compound; space group; case; functional; remark; result
the reaction SiH2SiH2* → 2 SiH2* on Si-terminated Mo3Si(110); -; -; rev-vdW-DF2; "this method missed its lab check; a lower path, on which other bonds change too, may exist"; reaction barrier measured from the adsorbed reactant 0.71 eV
Rh(111) (clean surface); -; "C atom (in C6H5CoO; bonded to O and Co, and to 3 Rh of the surface) of the adsorbed product of the step CoCp(CO)2 → Co(C5H5)(CO)* + CO*, coverage 1.01 per nm²"; r2SCAN ΔSCF on r2SCAN+rVV10 geometries; "not checked against measurements; the product may have lower forms"; "ΔBE(C 1s) vs. C bonded to O and Co in CpCo(CO)2(g), adsorbate-free work function added -2.39 eV; initial-state part of the C 1s shift (relative to C bonded to O and Co in gaseous CoCp(CO)2, after adding the adsorbate-free surface's work function) 0.80 eV; final-state (screening) part of the C 1s shift (relative to C bonded to O and Co in gaseous CoCp(CO)2, after adding the adsorbate-free surface's work function) -3.19 eV"
CH3Br(ads) → CH3(ads) + Br(ads) on Si-terminated TaSi2(10-12); -; -; rev-vdW-DF2; -; "stretched C-Br bond length in the TS geometry (bond breaking) 2.63 angstrom; imaginary frequency of the transition state (magnitude, rigid slab) 306 cm-1; net QTAIM charge on the adsorbate in the transition state -0.39 e; zero-point energy correction to the forward activation energy -0.09 eV"
methyl-terminated amorphous SiO2 with residual OH (2.8 Si-CH3 and 1.4 OH per nm²), a model of SiOCH; -; TaCl5 adsorbed, 1.45 nm² cell; r2SCAN+rVV10; "one patch of a glass that a learned potential made; the slab may have a lower form"; "closest approach of the molecule's Ta to any surface O atom 2.27 angstrom; closest approach of the molecule's Cl to any surface H atom 2.46 angstrom; net Bader charge of the adsorbed molecule -0.05 e"
Si-doped polar orthorhombic (Pca2_1) ZrO2 with Si on 3.12% of the cation sites and uncompensated vacancies on 3.12% of the O sites; -; stress-free, one quasi-random Zr31SiO62 cell, uniform polarization reversal through the tetragonal structure; r2SCAN+rVV10; not checked against measurements; "ferroelectric switching energy barrier 25.1 meV per formula unit; energy offset of the reversed-polarization state from the starting state, without dopant migration 15.6 meV per formula unit; half the switched polarization along c 49.8 μC/cm²"
amorphous oxide with a metal composition of In:Ga:Zn = 10:1:1; -; "In atom (bonded to 5 O; 2.97 Å from the defect) at an O vacancy holding one H (charge -1; as H on metal; the missing O was bonded to 2 In and 1 Ga; nearest metals Ga at 2.0 Å, In at 2.7 Å, In at 3.0 Å, In at 3.1 Å and In at 3.4 Å)"; r2SCAN; "not checked against measurements; a learned potential made the glass; it may ionize in a larger cell; metals trap two of the electrons, and in HSE06 such forms are almost never as stable as charge +1; includes a lasting rearrangement of the glass; without the cell's charged background, about 0.2 eV higher per unit of positive charge; with the core hole its sign may differ"; "In 1s BE shift (initial state only) vs. mean In BE of the defect-free film 0.21 eV; In 1s binding energy shift in the initial-state approximation, relative to the same atom without the defect 0.48 eV"
the reaction SiH3SiH2SiH2* → SiH3SiH2* + SiH2* on Si-terminated C54-TiSi2(111); -; -; rev-vdW-DF2; this method missed its lab check; reaction barrier measured from the adsorbed reactant 0.47 eV
Mo; #229; isolated 1.12 nm thick (110) slab, 5 atomic layers, with 7.1 Cl atoms/nm² adsorbed in an ordered layer on the top face; PBEsol on rescaled r2SCAN geometries; -; Fermi-level DOS normalized per conductor atom 0.686 states/(eV atom)
the second transition state in the aqueous oxidation of the Si-Ge bond of Si(OSiH3)(GeH3)2-GeH3 (a cluster model of SiGe under its native oxide) by HO2⁻; -; "3 further explicit waters, etchant at 1 mol/L, multistep oxidation; at this point: Ge-O forms, Si-Ge breaks, O-O breaks and H transfer"; ωB97M-V/SMD//B3LYP-D4; -; "Si-Ge Wiberg bond order (bond to the leaving group) 0.62; IAO charge on the central Si atom 0.88 e; leaving-germanium IAO charge 0.07 e"
MeOH adsorbed on GaN(0001), with OH on three in four of the top Ga atoms and H2O on the rest; -; coverage 0.95 per nm², intact; rev-vdW-DF2//r2SCAN+rVV10; "not checked against measurements; the slab has an unscreened polarization field; the surface is metastable, as it has a lower form"; electronic adsorption energy ΔE_ads, exothermic negative -0.77 eV
SiMe3F adsorbed on Si(100)-(2×1), with one OH and one H on each dimer, and every OH on the same side of the row; -; coverage 0.85 per nm², intact; r2SCAN+rVV10; -; "Bader net charge on the adsorbed molecule or its fragments 0.00 e; adsorption-induced change in vacuum level, ΔE_vac -0.36 eV"
gas-phase reaction Al(CH3)3 + SiH3NHSiH3 → Al(N(SiH3)2)(CH3)2 + CH4; -; "second reactant: a molecular model of an imide bridge; surface modeled: silicon nitride"; transition-state theory with Eckart tunneling on ωB97M-V//ωB97X-D3(BJ); not checked against measurements; "log10(k∞/k_coll) at 100 °C -8.2; log10(k∞/k_coll) at 200 °C -7.8; log10(k∞/k_coll) at 300 °C -7.5; log10(k∞/k_coll) at 400 °C -7.2"
gas-phase ion-pair process e⁻ + BF(OH) → BF⁺ + OH⁻ + e⁻; -; -; CCSD(T)//ωB97X-D3(BJ); not checked against measurements; thermodynamic energy threshold E_thr at 0 K 13.24 eV
amorphous oxide with a metal composition of In:Ga:Zn = 1:1:2; -; "O atom (bonded to 1 In, 1 Ga and 2 Zn; 4.00 Å from the defect) at an O vacancy (charge +2; the missing O was bonded to 2 In and 2 Zn; nearest metals Zn at 2.1 Å, In at 2.1 Å, In at 2.5 Å, Zn at 2.7 Å and Zn at 3.3 Å)"; LAK on r2SCAN geometries; "such values missed their lab check; a learned potential made the glass"; ¹⁷O quadrupole coupling constant (C_Q) 3.06 MHz
amorphous oxide with a metal composition of In:Ga:Zn = 1:3:6; -; "O atom (neighbours Zn at 1.86 Å (which has 3 O), Ga at 1.90 Å (4 O), Zn at 1.99 Å (4 O), Zn at 2.07 Å (3 O); 2.73 Å from the defect) at an O vacancy holding one H (charge +1; as H on metal; the missing O was bonded to 1 Ga and 2 Zn; nearest metals Ga at 1.8 Å, Zn at 1.9 Å, Zn at 2.3 Å, Zn at 2.6 Å and Ga at 3.3 Å)"; HSE06 ΔSCF on r2SCAN geometries; "not checked against measurements; a learned potential made the glass; without the cell's charged background, about 0.2 eV higher per unit of positive charge"; O 1s core-level shift (CLS) from the mean O binding energy in the pristine film 0.91 eV
Ru(0001), with a quarter layer of O in hcp hollows (2×2); -; "O atom (in O2Ru; bonded to Ru, and to Ru of the surface) of reacted RuO4 (split into O2Ru (on Ru) and 2 × O (on Ru)), coverage 0.99 per nm²"; PBEsol ΔSCF on r2SCAN+rVV10 geometries; "its lab check passed, but had no case like this; other products may be lower"; O 1s binding energy (referenced to the Fermi level, calibrated to one measured line) 530.09 eV
tetragonal (P42/nmc) Hf0.5Zr0.5O2 with In on 12.5% of the cation sites and compensating vacancies on 3.12% of the O sites; -; stress-free, one quasi-random Hf14Zr14In4O62 cell; r2SCAN; "the same calculation in r2SCAN+rVV10 missed its lab check; the tetragonal cell is distorted, and is tetragonal only on average; the cell is held, and may deform if free; linear only in small fields; functionals disagree widely"; "tr(ε^S)/3 (static, relative) 32.1; lowest principal static dielectric constant at constant strain 22.3; intermediate principal static dielectric constant at constant strain 33.5; largest principal static dielectric constant at fixed strain 40.4"
gaseous OsCp; -; name: (cyclopentadienyl)osmium; binary-encounter-Bethe (BEB) theory on Hartree-Fock orbitals with an ωB97M-V threshold; "not checked against measurements; Hartree-Fock's electronic state may differ from DFT's; a structure keeps a stray imaginary mode"; "8 eV total electron ionisation (EI) cross-section 0.818 Å²; 10 eV total electron ionisation (EI) cross-section 1.67 Å²; 12 eV total electron ionisation (EI) cross-section 3.05 Å²; 15 eV total electron ionisation (EI) cross-section 5.08 Å²; 20 eV total electron ionisation (EI) cross-section 8.45 Å²; 30 eV total electron ionisation (EI) cross-section 13.1 Å²"
InGaZnO4; P2/m; Rh on Ga's site, Ga and Zn ordered in rows, charge +1, spin 1/2, about Cs symmetry, nucleus: O with 1 Ga at 1.89 Å, 1 Rh at 1.93 Å and 1 Zn at 2.06 Å, 1.93 Å from the atom with the most spin, mean of 2 alike; HSE06; -; atomic p spin population ρp (PAW sphere) 0.072 electrons
gaseous tris(N,N'-diisopropylformamidinato)indium (In(iPr-fmd)3); -; "C atom (bonded to H and 2 N; one of 3 alike), isolated molecule"; PBEsol ΔSCF on r2SCAN+rVV10 geometries; its lab check passed, but lacked some of these elements; "C 1s binding energy (referenced to the vacuum level, calibrated to one measured line) 291.21 eV; carbon 1s core-electron binding energy shift (ΔCEBE) from C bonded to 4 H in gaseous CH4 0.37 eV"
Y/W co-substituted Pca2₁ ZrO2 (Y on 12.5% of cation sites, W on 6.25% of cation sites); -; stress-free, one quasi-random Zr26Y4W2O64 cell; HSE06; not checked against measurements; direction-averaged optical permittivity 4.63
diffusion of the Co vacancy along the coincidence interface of B20 CoSi(001) with two sheets of graphene; -; matched at 4:15 surface cells, rotated by 15°, graphene strained by 0.8% and -3%; RPBE+D4; "the same calculation in r2SCAN missed its lab check; an idealized interface; not relaxed in its magnetic state; its dispersion energy is unsure; the interface was relaxed in a higher electronic state"; "migration barrier Em, [100] direction 2.47 eV; migration barrier Em, [010] direction 2.47 eV"
ZrO2:Si (Pca2₁, Si on 6.25% of cation sites); -; (111) film at +1% biaxial strain, one quasi-random Zr30Si2O64 cell, uniform polarization reversal with the polar and spacer layers swapping roles; r2SCAN+rVV10; "this method missed its lab check; the polar phase is strongly distorted; real films switch at far lower fields"; "Ec,int from the path's maximum slope, forward direction 7.6 MV/cm; intrinsic coercive field from the maximum slope of the switching path, backward 21.4 MV/cm"
alpha-WB; I41/amd; -; optB88-vdW//rev-vdW-DF2; not checked against measurements; "ΔfG at T = 200 °C within the harmonic approximation -0.323 eV per atom; ΔfG at T = 300 °C within the harmonic approximation -0.325 eV per atom; ΔfG at T = 400 °C within the harmonic approximation -0.328 eV per atom"